formula	symmetry	case	functional	remark	result
PbSiCSn	#156	-	DFT-PBEsol	-	cell volume per atom 23 A^3/atom
PtWS2Te2	P3m1	-	MACE-MPA-0 (machine-learned potential)	doubtful: it includes the strain energy of another functional's geometry	formation energy from the elements -0.3 eV per atom
HgCd3S2Se2	P3m1	+2% biaxial strain in the (0001) plane	GW (G₀W₀@PBEsol)	-	calculated direct gap Eg,dir 0.613 eV
tungsten molybdenum selenide W3MoSe8	#25	-	rev-vdW-DF2	doubtful	me* 0.74 mₑ
Ge3Si	#8	-	r2SCAN+rVV10	doubtful: it includes the strain energy of another functional's geometry	formation energy from the elements 0.0 eV per atom
NiTa2	Fm-3m	+1.6% uniaxial strain along [001], other dimensions held	DFT-PBEsol	-	DOS near EF (about ±0.2 eV) 1.244 states/eV per atom; energy relative to the unstrained structure 3.329 meV/atom; axial stress under uniaxial loading (tensile positive) 4.096 GPa
WZ gallium monoarsenide	-	uniaxially strained by +1.5% along [0001]	DFT-r2SCAN	-	energy relative to the unstrained structure 2.414 meV/atom; axial stress under uniaxial loading (tensile positive) 2.260 GPa
Li8GeO6	#148	-	DFT-HSE06	-	calculated direct gap Eg,dir 6.028 eV
germanium monophosphide	-	two-dimensional crystal	DFT-PBEsol	-	a-axis lattice constant 3.616 Å; cell length b 21.16 Å; nearest-neighbor distance averaged over all atoms 2.346 Å; z_max − z_min of the atomic positions 4.958 Å
intermetallic Co2PdNi2	#166	-	EAM (force field)	-	single-crystal elastic constant C44 58.08 GPa; Poisson's ratio (Hill) 0.335; longitudinal sound speed in the polycrystalline material 5.200 km s⁻¹; transverse sound velocity vt of the polycrystalline aggregate 2.592 km s⁻¹; Debye characteristic temperature from elastic data 378.7 K
alpha-tungsten diphosphide	-	uniaxially strained by -0.75% along [100]	DFT-PBEsol	-	longest P–X distance (X = first-shell neighbor) 2.761 Å; avg. transverse strain εT 0.175 %
titanium molybdenum nitride Ti2MoN3	#139	-	LAK	-	cell volume per atom 10 A^3/atom
intermetallic PtCu2Al3	#123	+2.25% shear deformation between [001] and [100]	DFT-r2SCAN	-	nearest-neighbor distance averaged over all atoms 2.577 Å; minimum first-shell coordination distance d_min of Pt 2.612 Å; longest Pt–X distance (X = first-shell neighbor) 3.102 Å
SnO	Pmn21	-2% uniaxial strain along [001]	PET-OMAD-S+D3(BJ) (machine-learned potential)	doubtful: it relaxed to a cell whose proportions differ from the given one's by over 8%	energy relative to the unstrained structure 0.813 meV/atom; axial stress under uniaxial loading (tensile positive) -0.719 GPa
VCoSi	Pnma	+3% biaxial strain in the (001) plane	DFT-r2SCAN	-	calculated electronic band gap 0.0 eV
GeTiO4	#31	-	rigid-ion Morse (force field)	-	cell volume per atom 10 A^3/atom